Q: What does TASK on r2SCAN+rVV10 geometries give for 2H-MoTe2 (P63/mmc) with Br on 1.56% of the Te sites (4.1×10²⁰ cm⁻³) (bulk layered crystal, periodic array of neutral dopants, at the undoped r2SCAN+rVV10 lattice, site symmetry 3m, no spin-orbit coupling) (remark: not checked against measurements; another form is close in energy, and other methods may prefer it; the conduction band edge is ill-defined)?
A: The shift on doping of the lowest level into which the conduction band edge splits (majority spin) is -0.096 eV, the spectral weight of the lowest level into which the conduction band edge splits (majority spin) is 35 %, the shift on doping of the second-lowest level into which the conduction band edge splits (majority spin) is -0.032 eV, the spectral weight of the second-lowest level into which the conduction band edge splits (majority spin) is 50 %, the shift on doping of the third-lowest level into which the conduction band edge splits (majority spin) is 0.112 eV and the spectral weight of the third-lowest level into which the conduction band edge splits (majority spin) is 9 %.

Q: What does DFT (r2SCAN) give for N-doped SiGe (F-43m, 2.2×10²⁰ cm⁻³, 0.926% of Ge sites substituted) (ordered alloy phase, neutral dopant superlattice, r2SCAN cell parameters of the undoped host, 3m symmetry at the dopant, SOC excluded) (remark: not checked against measurements)?
A: The shift on doping of the lowest level into which the conduction band edge splits (minority spin) is -0.102 eV, the spectral weight of the lowest level into which the conduction band edge splits (minority spin) is 26 %, the shift on doping of the second-lowest level into which the conduction band edge splits (minority spin) is 0.001 eV, the spectral weight of the second-lowest level into which the conduction band edge splits (minority spin) is 47 %, the shift on doping of the third-lowest level into which the conduction band edge splits (minority spin) is 0.115 eV and the spectral weight of the third-lowest level into which the conduction band edge splits (minority spin) is 24 %.

Q: What does TASK on r2SCAN geometries give for GaN (P63mc) with Cl on 6.25% of the N sites (2.7×10²¹ cm⁻³) (periodic array of neutral dopants, at the undoped r2SCAN lattice, no spin-orbit coupling) (remark: not checked against measurements; the structure may be peculiar to so small a cell; the conduction band edge is ill-defined)?
A: The shift on doping of the lowest level into which the conduction band edge splits is -1.318 eV, the spectral weight of the lowest level into which the conduction band edge splits is 35 %, the shift on doping of the second-lowest level into which the conduction band edge splits is 0.503 eV and the spectral weight of the second-lowest level into which the conduction band edge splits is 60 %.

Q: What does LAK on r2SCAN geometries give for Ti-doped Si (Fd-3m, 3.12 at.% substitutional Ti, 1.5×10²¹ cm⁻³) (periodic neutral impurities, r2SCAN lattice of the undoped host, spin-orbit coupling neglected) (remark: not checked against measurements; the conduction band edge is ill-defined)?
A: The shift on doping of the lowest level into which the conduction band edge splits is -0.245 eV, the spectral weight of the lowest level into which the conduction band edge splits is 48 %, the shift on doping of the second-lowest level into which the conduction band edge splits is 0.298 eV, the spectral weight of the second-lowest level into which the conduction band edge splits is 23 %, the shift on doping of the third-lowest level into which the conduction band edge splits is 0.672 eV and the spectral weight of the third-lowest level into which the conduction band edge splits is 17 %.

Task: estimate the HSE06 on r2SCAN geometries result for Ge (Fd-3m) with Zn on 1.56% of the Ge sites (6.8×10²⁰ cm⁻³) (periodic array of neutral dopants, at the undoped r2SCAN lattice, no spin-orbit coupling, conduction band edge taken at L) (remark: not checked against measurements).
Answer: shift on doping of the lowest level into which the conduction band edge splits 0.002 eV, spectral weight of the lowest level into which the conduction band edge splits 7 %, shift on doping of the second-lowest level into which the conduction band edge splits 0.056 eV, spectral weight of the second-lowest level into which the conduction band edge splits 74 %, shift on doping of the third-lowest level into which the conduction band edge splits 0.269 eV and spectral weight of the third-lowest level into which the conduction band edge splits 14 %

Task: estimate the TASK on r2SCAN geometries result for C-doped AlAs (F-43m, 3.4×10²⁰ cm⁻³, 1.56% of As sites substituted) (periodic neutral impurities, r2SCAN lattice of the undoped host, spin-orbit coupling neglected) (remark: not checked against measurements).
Answer: shift on doping of the lowest level into which the conduction band edge splits -0.004 eV, spectral weight of the lowest level into which the conduction band edge splits 66 %, shift on doping of the second-lowest level into which the conduction band edge splits 0.064 eV and spectral weight of the second-lowest level into which the conduction band edge splits 33 %

Task: estimate the TASK on r2SCAN geometries result for MgZnO2 (Pmc21) with W on 12.5% of the Zn sites (2.6×10²¹ cm⁻³) (ordered alloy, periodic array of neutral dopants, at the undoped r2SCAN lattice, site symmetry m, no spin-orbit coupling) (remark: not checked against measurements; the host is distorted throughout the cell; another form is close in energy, and other methods may prefer it; the conduction band edge is ill-defined).
Answer: shift on doping of the lowest level into which the conduction band edge splits (minority spin) -2.396 eV, spectral weight of the lowest level into which the conduction band edge splits (minority spin) 24 %, shift on doping of the second-lowest level into which the conduction band edge splits (minority spin) 1.130 eV and spectral weight of the second-lowest level into which the conduction band edge splits (minority spin) 48 %

Q: What does TASK on r2SCAN geometries give for Tl-doped ZnO (P63mc, 6.25% of Zn sites substituted, 2.6×10²¹ cm⁻³) (periodic neutral impurities, r2SCAN lattice of the undoped host, spin-orbit coupling neglected) (remark: not checked against measurements; its carriers are neither clearly free nor bound; the conduction band edge is ill-defined)?
A: The shift on doping of the lowest level into which the conduction band edge splits (majority spin) is -1.166 eV, the spectral weight of the lowest level into which the conduction band edge splits (majority spin) is 65 %, the shift on doping of the second-lowest level into which the conduction band edge splits (majority spin) is 1.214 eV and the spectral weight of the second-lowest level into which the conduction band edge splits (majority spin) is 31 %.

Task: estimate the DFT (r2SCAN) result for orthorhombic MgZnO2 (Pmc2₁) doped with Hf at 3.12% of the Zn sites, i.e. 6.6×10²⁰ Hf per cm³ (atomically ordered alloy, neutral dopants on a regular lattice, r2SCAN cell of the dopant-free crystal, SOC off) (remark: not checked against measurements; the conduction band edge is ill-defined).
Answer: shift on doping of the lowest level into which the conduction band edge splits -0.220 eV, spectral weight of the lowest level into which the conduction band edge splits 78 %, shift on doping of the second-lowest level into which the conduction band edge splits 0.770 eV and spectral weight of the second-lowest level into which the conduction band edge splits 20 %

Task: estimate the TASK on r2SCAN geometries result for cubic SrTiO3 (Pm-3m) with a 12.5% Sb fraction on the Ti sublattice (2.1×10²¹ cm⁻³) (periodic neutral impurities, r2SCAN lattice of the undoped host, spin-orbit coupling neglected) (remark: not checked against measurements; forms that distort the whole host were lower).
Answer: shift on doping of the lowest level into which the conduction band edge splits 0.205 eV, spectral weight of the lowest level into which the conduction band edge splits 70 %, shift on doping of the second-lowest level into which the conduction band edge splits 0.535 eV and spectral weight of the second-lowest level into which the conduction band edge splits 22 %

Task: estimate the DFT (r2SCAN) result for V-doped Si (Fd-3m, 3.12 at.% substitutional V, 1.5×10²¹ cm⁻³) (periodic neutral impurities, r2SCAN lattice of the undoped host, spin-orbit coupling neglected) (remark: not checked against measurements; its carriers are neither clearly free nor bound).
Answer: shift on doping of the lowest level into which the conduction band edge splits (majority spin) -1.246 eV, spectral weight of the lowest level into which the conduction band edge splits (majority spin) 9 %, shift on doping of the second-lowest level into which the conduction band edge splits (majority spin) 0.143 eV, spectral weight of the second-lowest level into which the conduction band edge splits (majority spin) 61 %, shift on doping of the third-lowest level into which the conduction band edge splits (majority spin) 0.595 eV and spectral weight of the third-lowest level into which the conduction band edge splits (majority spin) 21 %

Q: What does DFT (r2SCAN) give for GaAlAs2:Se (P-4m2, [Se] = 3.4×10²⁰ cm⁻³, 1.56% of As sites) (atomically ordered alloy, neutral dopants on a regular lattice, r2SCAN cell of the dopant-free crystal, SOC off) (remark: not checked against measurements)?
A: The shift on doping of the lowest level into which the conduction band edge splits is -0.089 eV, the spectral weight of the lowest level into which the conduction band edge splits is 39 %, the shift on doping of the second-lowest level into which the conduction band edge splits is -0.023 eV, the spectral weight of the second-lowest level into which the conduction band edge splits is 50 %, the shift on doping of the third-lowest level into which the conduction band edge splits is 0.040 eV and the spectral weight of the third-lowest level into which the conduction band edge splits is 9 %.

Task: estimate the DFT (r2SCAN) result for InSb (F-43m) with C on 1.56% of the In sites (2.3×10²⁰ cm⁻³) (periodic array of neutral dopants, at the undoped r2SCAN+rVV10 lattice, no spin-orbit coupling) (remark: not checked against measurements; the conduction band edge is ill-defined).
Answer: shift on doping of the lowest level into which the conduction band edge splits -0.449 eV, spectral weight of the lowest level into which the conduction band edge splits 45 %, shift on doping of the second-lowest level into which the conduction band edge splits 0.277 eV and spectral weight of the second-lowest level into which the conduction band edge splits 50 %

Task: estimate the DFT (r2SCAN) result for the 3C polytype of SiC (F-43m) with manganese substituting for 3.12% of the silicon at a dopant density of 1.5×10²¹ cm⁻³ (periodic neutral impurities, r2SCAN lattice of the undoped host, spin-orbit coupling neglected) (remark: not checked against measurements; the conduction band edge is ill-defined).
Answer: shift on doping of the lowest level into which the conduction band edge splits (majority spin) -0.371 eV, spectral weight of the lowest level into which the conduction band edge splits (majority spin) 36 %, shift on doping of the second-lowest level into which the conduction band edge splits (majority spin) 0.422 eV and spectral weight of the second-lowest level into which the conduction band edge splits (majority spin) 59 %

Task: estimate the r2SCAN on r2SCAN+rVV10 geometries result for Sb-doped 2H-MoSe2 (P63/mmc, 6.25% of Se sites substituted, 2.0×10²¹ cm⁻³) (layered bulk, periodic dopants (q = 0), undoped r2SCAN+rVV10 cell, w/o SOC) (remark: not checked against measurements).
Answer: shift on doping of the lowest level into which the conduction band edge splits (minority spin) 0.038 eV, spectral weight of the lowest level into which the conduction band edge splits (minority spin) 86 %, shift on doping of the second-lowest level into which the conduction band edge splits (minority spin) 0.178 eV and spectral weight of the second-lowest level into which the conduction band edge splits (minority spin) 8 %

Task: estimate the TASK on r2SCAN geometries result for the P-4m2 phase of GaAlAs2 in which magnesium substitutes for 12.5% of the gallium atoms (1.4×10²¹ dopants per cm³) (atomically ordered alloy, neutral dopants on a regular lattice, r2SCAN cell of the dopant-free crystal, SOC off) (remark: not checked against measurements).
Answer: shift on doping of the lowest level into which the conduction band edge splits 0.063 eV, spectral weight of the lowest level into which the conduction band edge splits 49 %, shift on doping of the second-lowest level into which the conduction band edge splits 0.476 eV and spectral weight of the second-lowest level into which the conduction band edge splits 35 %

Task: estimate the HSE06 on r2SCAN geometries result for In2O3 (Ia-3) with Pb on 6.25% of the In sites (1.9×10²¹ cm⁻³) (periodic array of neutral dopants, site beside 6 O, at the undoped r2SCAN lattice, site symmetry 2, no spin-orbit coupling) (remark: not checked against measurements; another form is close in energy, and other methods may prefer it; its carriers are neither clearly free nor bound; the conduction band edge is ill-defined).
Answer: shift on doping of the lowest level into which the conduction band edge splits (majority spin) -0.899 eV, spectral weight of the lowest level into which the conduction band edge splits (majority spin) 74 %, shift on doping of the second-lowest level into which the conduction band edge splits (majority spin) 1.427 eV and spectral weight of the second-lowest level into which the conduction band edge splits (majority spin) 24 %

Q: What does HSE06 on r2SCAN geometries give for S-doped Ge (Fd-3m, 3.4×10²⁰ cm⁻³, 0.781 at.% substitutional S) (periodic neutral impurities, r2SCAN lattice of the undoped host, spin-orbit coupling neglected, conduction band minimum taken at the L point) (remark: not checked against measurements; its carriers are neither clearly free nor bound)?
A: The shift on doping of the lowest level into which the conduction band edge splits is -0.762 eV, the spectral weight of the lowest level into which the conduction band edge splits is 8 %, the shift on doping of the second-lowest level into which the conduction band edge splits is -0.047 eV, the spectral weight of the second-lowest level into which the conduction band edge splits is 79 %, the shift on doping of the third-lowest level into which the conduction band edge splits is 0.216 eV and the spectral weight of the third-lowest level into which the conduction band edge splits is 9 %.

Q: What does TASK on r2SCAN geometries give for InSb (F-43m) with S on 3.12% of the Sb sites (4.5×10²⁰ cm⁻³) (periodic array of neutral dopants, at the undoped r2SCAN+rVV10 lattice, no spin-orbit coupling) (remark: not checked against measurements)?
A: The shift on doping of the lowest level into which the conduction band edge splits is -0.216 eV, the spectral weight of the lowest level into which the conduction band edge splits is 88 %, the shift on doping of the second-lowest level into which the conduction band edge splits is 0.573 eV and the spectral weight of the second-lowest level into which the conduction band edge splits is 9 %.

Task: estimate the TASK on r2SCAN geometries result for hexagonal SiC (4H, P6₃mc) with 1.3×10²¹ V atoms/cm³ occupying 2.78% of the C positions (q = 0 dopants repeated periodically, hexagonal site bonded to 4 Si, r2SCAN lattice constants of the undoped host, Cₛ site symmetry, spin-orbit omitted) (remark: not checked against measurements; another form is close in energy, and other methods may prefer it).
Answer: shift on doping of the lowest level into which the conduction band edge splits (majority spin) -0.166 eV, spectral weight of the lowest level into which the conduction band edge splits (majority spin) 66 %, shift on doping of the second-lowest level into which the conduction band edge splits (majority spin) 0.291 eV and spectral weight of the second-lowest level into which the conduction band edge splits (majority spin) 15 %

Task: estimate the TASK on r2SCAN geometries result for hexagonal SiC (4H, P6₃mc) with 3.0×10²¹ Se atoms/cm³ occupying 6.25% of the Si positions (charge-neutral periodic doping, quasicubic site bonded to 4 carbon atoms, cell fixed to the undoped r2SCAN lattice, dopant site symmetry m, no spin-orbit interaction) (remark: not checked against measurements; another form is close in energy, and other methods may prefer it; the conduction band edge is ill-defined).
Answer: shift on doping of the lowest level into which the conduction band edge splits -0.343 eV, spectral weight of the lowest level into which the conduction band edge splits 42 %, shift on doping of the second-lowest level into which the conduction band edge splits 0.011 eV, spectral weight of the second-lowest level into which the conduction band edge splits 26 %, shift on doping of the third-lowest level into which the conduction band edge splits 0.218 eV and spectral weight of the third-lowest level into which the conduction band edge splits 13 %

Task: estimate the r2SCAN on r2SCAN+rVV10 geometries result for Ge-substituted γ-InSe (R3m, 2% Ge on the In site, 3.4×10²⁰ cm⁻³) (bulk, neutral dopants in a periodic supercell, site with 3 Se and 1 In neighbors above the layer midplane (along z), pristine r2SCAN+rVV10 lattice constants, 3m site symmetry, SOC neglected) (remark: not checked against measurements; another form is close in energy, and other methods may prefer it; its carriers are neither clearly free nor bound; the conduction band edge is ill-defined).
Answer: shift on doping of the lowest level into which the conduction band edge splits (majority spin) -0.263 eV, spectral weight of the lowest level into which the conduction band edge splits (majority spin) 54 %, shift on doping of the second-lowest level into which the conduction band edge splits (majority spin) 0.220 eV and spectral weight of the second-lowest level into which the conduction band edge splits (majority spin) 45 %

Q: What does DFT (r2SCAN) give for N-doped InP (F-43m, 6.1×10²⁰ cm⁻³, 3.12% of P sites substituted) (periodically repeated neutral impurity, at the pure host's r2SCAN+rVV10 lattice constants, SOC not included) (remark: not checked against measurements)?
A: The shift on doping of the lowest level into which the conduction band edge splits is -0.399 eV, the spectral weight of the lowest level into which the conduction band edge splits is 72 %, the shift on doping of the second-lowest level into which the conduction band edge splits is 0.502 eV and the spectral weight of the second-lowest level into which the conduction band edge splits is 23 %.

Q: What does TASK on r2SCAN+rVV10 geometries give for Nb_Hf-doped HfS2 (P-3m1) at 11.1% site fraction, 1.7×10²¹ Nb/cm³ (layered bulk, periodic dopants (q = 0), undoped r2SCAN+rVV10 cell, w/o SOC) (remark: not checked against measurements; its carriers are neither clearly free nor bound; the conduction band edge is ill-defined)?
A: The shift on doping of the lowest level into which the conduction band edge splits (majority spin) is -0.855 eV, the spectral weight of the lowest level into which the conduction band edge splits (majority spin) is 41 %, the shift on doping of the second-lowest level into which the conduction band edge splits (majority spin) is -0.281 eV, the spectral weight of the second-lowest level into which the conduction band edge splits (majority spin) is 8 %, the shift on doping of the third-lowest level into which the conduction band edge splits (majority spin) is 0.306 eV and the spectral weight of the third-lowest level into which the conduction band edge splits (majority spin) is 48 %.

Task: estimate the DFT (r2SCAN) result for GaAlAs2:Mg (P-4m2, [Mg] = 3.4×10²⁰ cm⁻³, 3.12% of Ga sites) (atomically ordered alloy, neutral dopants on a regular lattice, r2SCAN cell of the dopant-free crystal, SOC off) (remark: not checked against measurements).
Answer: shift on doping of the lowest level into which the conduction band edge splits 0.029 eV, spectral weight of the lowest level into which the conduction band edge splits 81 %, shift on doping of the second-lowest level into which the conduction band edge splits 0.155 eV and spectral weight of the second-lowest level into which the conduction band edge splits 14 %

Task: estimate the DFT (r2SCAN) result for GaSb (F-43m) with Si on 3.12% of the Ga sites (5.5×10²⁰ cm⁻³) (periodic array of neutral dopants, at the undoped r2SCAN+rVV10 lattice, no spin-orbit coupling) (remark: not checked against measurements).
Answer: shift on doping of the lowest level into which the conduction band edge splits -0.147 eV, spectral weight of the lowest level into which the conduction band edge splits 69 %, shift on doping of the second-lowest level into which the conduction band edge splits 0.081 eV and spectral weight of the second-lowest level into which the conduction band edge splits 28 %